First-principles data

## reidite (ZrSiO4) (I41/a), Be substituting for Si, 1 in 4
r2SCAN results
net spin magnetisation per cell: 2 μ_B
maximum site-projected spin moment: 0.575 μ_B

## Au8Ag3 (C2/m, #12)
r2SCAN results
enthalpy of formation: -0.06 eV/atom

## ZrTiSnS6, antimony substitutional on sulfur (SbS) (site 1 of 2) in a sheet, 1 in 24
r2SCAN results
cell length a: 6.322 Å
distance between the outermost atomic planes: 3.789 Å
average bond length at the dopant site (3 nearest neighbors): 2.590 Å
ΔA_atom/A_atom: 2.895 %

## Sr2Zn4AlGe3 (P-4m2, #115)
LDA results
DOS within ~0.4 eV of EF: 0.241 states/eV per atom

## Hf4S7Se (Cm), sheet, 1 layer
HSE06+D3(BJ) results
remark: doubtful: it includes the strain energy of another functional's geometry
enthalpy of formation: -1.70 eV/atom

## Cd3HgSeTe3(010) surface (Cm, #8), 6.8 Å film
r2SCAN results
E_surf: 0.26 J/m^2

## Cd6ZnS2Se5 (R3m, #160), neutral cadmium monovacancy (VCd) (site 5 of 6), 42-atom cell
HSE06 results
calculated largest spacing between adjacent energy levels near the Fermi level: 1.403 eV
calculated E_gap (HOMO-LUMO): 0.000 eV

## Zr2VCo3 (P63/mmc), (10-10) surface, 13.0 Å film
AM05 results
DOS within ~0.2 eV of EF: 1.248 states/eV per atom

## lanthanum fluorosulfide (Pnma, #62), selenium substitutional on sulfur (SeS), 12.5% Se
PBEsol results
cell length a: 6.851 Å
lattice parameter b: 4.181 Å
cell parameter along the c axis: 9.269 Å
average bond length at the dopant site (11 nearest neighbors): 3.273 Å
relative variation of the volume per atom: 1.168 %

## PbSnSSe(10-10) surface (R-3m, #166), 3.6 Å film
rSCAN results
conduction band minimum below the vacuum level: 3.86 eV

## Zr3Co4Ge2Si2 (Immm, #71), neutral silicon monovacancy (VSi), 33-atom cell
LDA results
DOS within ~0.4 eV of EF: 0.760 states/eV per atom

## RuPt (C2/m, #12)
BEEF-vdW results
DOS within ~0.4 eV of EF: 1.030 states/eV per atom

## ordered Cd0.5Zn0.5S (P-4m2, #115), neutral sulfur self-interstitial (S_i), 32-atom cell
DD-RSH-CAM results
calculated largest spacing between adjacent energy levels near the Fermi level: 2.752 eV
calculated E_gap (HOMO-LUMO): 2.752 eV

## La8SiSb5 (I-4, #82), neutral nitrogen at an interstitial site (N_i), 28-atom cell
r2SCAN results
maximum host-atom displacement Δr_max: 0.492 Å

## Ru4RhAl5 (P4/mmm, #123)
PET-OMAD-S (machine-learned potential) results
V/N: 13.1 Å^3/atom

## MgTiCu4In2 (P4/mmm, #123), neutral indium-on-copper antisite defect (InCu), 32-atom cell, from the pure elements
PBEsol results
formation energy: 1.21 eV

## PtPd2Au(11-20) surface (C2/m, #12), 6.9 Å film
vdW-DF2 results
work function φ: 5.01 eV

## BaGa2Ge2 (P-3m1, #164)
LDA results
V/N: 23.8 Å^3/atom

## Co2AgAl4(11-20) surface (R-3m, #166), 5.6 Å film
MS0 results
DOS within ~0.2 eV of EF: 0.486 states/eV per atom
spin polarisation of the electronic states near the Fermi level: -19.79 %
maximum site-projected spin moment: 1.596 μ_B

## ScIn5CN5 (P1, #1), far pair
r²SCAN+rVV10 results
remark: doubtful: the moment doesn't fit the electron count, so bands are partly filled on this k-mesh
net spin magnetisation per cell: 1.89 μ_B
maximum site-projected spin moment: 0.601 μ_B

## TiVAl2 (P4/mmm, #123), neutral vanadium monovacancy (v_V), 36-atom cell, from the pure elements
rev-vdW-DF2 results
remark: doubtful: it includes the strain energy of another functional's geometry
formation energy: 1.45 eV

## CaFe4Al8 (I4/mmm, #139), neutral iron monovacancy (VFe), 26-atom cell
PBEsol+DMFT results
largest long-lived d-shell local moment in the paramagnetic state: 1.298 μ_B
maximum short-time (τ = 0) d-shell moment: 2.035 μ_B

## Ti3PdAl2(100) surface (Cmmm, #65), 7.6 Å film
SevenNet-0 (machine-learned potential) results
E_surf: 1.71 J/m^2

## Ru2FeAl (R-3m, #166), hafnium substitutional on iron (HfFe), 1 in 8
vdW-DF2 results
remark: doubtful: it includes the strain energy of another functional's geometry
substitution energy: -1.84 eV

## antifluorite magnesium germanide (Fm-3m, #225), rhenium substitutional on magnesium (ReMg), 1 in 16
HSE06 results
remark: doubtful: a hybrid seldom loses a moment, so this one has probably kept a false state from its start
calculated E_gap (HOMO-LUMO): 0.000 eV
net spin magnetisation per cell: 0.000 μ_B
maximum site-projected spin moment: 0.000 μ_B

## Cd2HgZnS4 (P-4m2, #115)
r2SCAN results
cell length a: 4.061 Å
cell parameter along the c axis: 11.67 Å

## Fr2AsCl5 (I4mm, #107), sulfur substitutional on chlorine (SCl) (site 2 of 2), 1 in 20
HSE06 results
substitution energy: 2.39 eV

## BiSbIn6S12 (Pm, #6)
PBEsol results
average electron effective mass: 0.38 m₀

## SrLaPSe (R3m, #160), neutral strontium-on-lanthanum antisite defect (SrLa), 28-atom cell, from the pure elements
HSE06 results
remark: doubtful: it includes the strain energy of another functional's geometry
formation energy: 2.38 eV

## HfCoNiSi3 (R3m, #160), neutral silicon monovacancy (VSi) (next to 3 Co and 1 Ni), 24-atom cell
r2SCAN results
average displacement of first-nearest-neighbor atoms away from the defect site: -0.290 Å
maximum host-atom displacement Δr_max: 1.097 Å

## LiCNS (Pnma), (010) surface, 9.1 Å film
r2SCAN results
E_surf: 0.15 J/m^2

## CaGa2SiN4(100) surface (I-42m, #121), 4.9 Å film
r2SCAN results
E_surf: 2.11 J/m^2